H2O/F⁻ ligand exchange in water ([MoF5(H2O)]²⁻ → [MoF6]³⁻) by PBE0-D3(BJ)/SMD//B3LYP-D4 with 12 explicit outer waters (remark: the same calculation in ωB97M-V/SMD missed its lab check; the method's mean absolute error on like measurements is 2.2 log units) => binding constant expressed as log10 K at 25 °C -1.9
the aqueous oxidation of the Si-Ge bond of SiH3-GeH3 (a cluster model of SiGe) by H2O2, 3 further explicit waters, etchant at 1 mol/L, multistep oxidation by PBE0-D3(BJ)/SMD//B3LYP-D4 (remark: this method missed its lab check) => Gibbs free energy of the reactant complex relative to the separated reactants at 25 °C 28.9 kJ mol⁻¹, Gibbs free energy of the intermediate (adduct) relative to the separated reactants at 25 °C 95.5 kJ mol⁻¹, ΔG(isolated reactants → TS2) at 25 °C (Ge-O formation, Si-Ge and O-O cleavage and H transfer in TS2) 120.7 kJ mol⁻¹, relative free energy of the product complex (PC) at 25 °C, with the sum of the isolated reactants set to zero -386.2 kJ mol⁻¹
reaction MoO2Br2(g) + 10 SiH3Cl(g) → MoSi2(s) + SiBr2(g) + 5 SiCl2(g) + 2 SiO(g) + 15 H2(g) by RPBE//rev-vdW-DF2 (remark: this method missed its lab check, putting depositions too far uphill) => E_elec(products) − E_elec(reactants) 8.47 eV, ΔrG at 200 °C, pi = 1 bar for every gas 0.70 eV, ΔrG at 300 °C, pi = 1 bar for every gas -0.74 eV, ΔrG at 400 °C, pi = 1 bar for every gas -2.20 eV
aqueous oxidation of the Si-Si bond of SiH-Si under the dimer of a nine-atom cage cut from Si(100) and capped with H (a cluster model of silicon) by HO2⁻, 3 further explicit waters, etchant at 1 mol/L, multistep oxidation by ωB97M-V/C-PCM//B3LYP-D4 (remark: this method missed its lab check; the vibrations don't confirm a saddle) => Gibbs free energy of the first transition state (Si-O bond formation) relative to the separated reactants at 25 °C 26.4 kJ mol⁻¹
amorphous oxide with a metal composition of In:Ga:Zn = 4:1:1, Zn atom (bonded to 5 O; 2.69 Å from the defect) at an O vacancy (charge 0; the missing O was bonded to 3 In and 1 Zn; nearest metals In at 1.9 Å, In at 2.0 Å, In at 2.4 Å, Zn at 2.7 Å and Ga at 3.6 Å) by LAK on r2SCAN geometries (remark: such values missed their lab check; a learned potential made the glass; it may ionize in a larger cell) => ⁶⁷Zn quadrupolar coupling constant C_Q -25.1 MHz
BI⁻ + I dissociation channel of electron attachment to an isolated BI2 molecule by CCSD(T)//ωB97X-D3(BJ) (remark: not checked against measurements) => 0 K thermochemical limit for the reaction 1.43 eV
reactant-side complex (gas-phase protolysis, SiHCl3 + N2H4 → SiHCl2NHNH2 + HCl), singlet by ωB97X-D3(BJ) => d(Si–Cl) for the bond broken by the reaction 2.10 Å, MBO of the Si–Cl bond that breaks in the reaction 1.05, d(H–N) for the bond broken by the reaction 1.02 Å, MBO of the H–N bond that breaks in the reaction 0.98, d(Si–N) for the bond formed by the reaction 2.03 Å, Mayer bond order for the silicon–nitrogen bond established in the course of the reaction 0.70
zinc-blende GaP (F-43m), vacancy of Ga next to a vacancy of P, charge -3, spin 1/2, about Cs symmetry by DD-PBE0 on HSE06 geometries => combined contribution of all gallium atoms to the net spin magnetisation 0.64 electrons, combined contribution of all phosphorus atoms to the net spin magnetisation 0.36 electrons
pair of neutral Tc and Sb atoms in vacuum, lowest electronic state found, spin-unrestricted by scalar-relativistic LDA (remark: unlike r2SCAN's) => net number of unpaired electrons at 1.1 Å 0.00, net number of unpaired electrons at 1.2 Å 0.00, net number of unpaired electrons at 2.2 Å 2
Si-C bond-breaking step in wet etching of low-k SiCOH (modeled by the Si(OSiH3)2(OH)-CH3 cluster) by aqueous OH⁻, 3 further explicit waters, etchant at 1 mol/L, associative path by PBE0-D3(BJ)/SMD//B3LYP-D4 (remark: this method missed its lab check) => ΔG‡ at 25 °C (maximum rise in G from the reactants or any prior minimum) 145.4 kJ mol⁻¹, log10 of the Eyring rate constant per bond (s⁻¹) at 25 °C and 1 M etchant -12.7
reaction Ti(CH3CH(CH3)O)4(NH)* → Ti(CH3CH(CH3)O)3(NH)* + CH3CH(CH3)O* on N/Ti-terminated TiN(100) by r2SCAN+rVV10//rev-vdW-DF2 (remark: the same calculation in rev-vdW-DF2 missed its lab check) => ETS − EIS, with the adsorbed reactant as initial state 1.09 eV
amorphous SiO2 with 4.1 OH per nm², trichloro(cyclopentadienyl)hafnium adsorbed on a full inhibitor layer of acetic acid (bound by AcOH + OH* → C2H3O2* + H2O; 3.4 per nm²), less one molecule per cell,, 1.45 nm² cell, gas at 10 Pa by transition-state theory on optB88-vdW//r2SCAN+rVV10 (remark: not checked against measurements; one patch of a glass that a learned potential made; the slab has a lower form; with estimated vibrations) => base-10 logarithm of the equilibrium fractional coverage of the intact adsorbate at 250 °C, without reactions -4.3